{"compound": "tetragonal Zn₂BeMgS₄", "space_group": "I4̄2m, no. 121", "method": "GGA-PBEsol", "bulk modulus B [GPa]": 77}
{"compound": "trigonal V₂PbSrO₈", "space_group": "P3̄, no. 147", "method": "PET-MAD-S 1.6+D3(BJ) (machine-learned potential)", "bulk modulus B [GPa]": 29}